Compound & Symmetry & Functional & Computed bandgap energy [eV] \\
\hline
MgZn$_2$SSe$_2$ & No. 44 & HSE12 & 3.18 \\